DFT results

Crystal	Symmetry	Functional	Density of states within about 0.4 eV of the Fermi level [states/eV per atom]
TiNb2N3	C2/c	PW91	0.448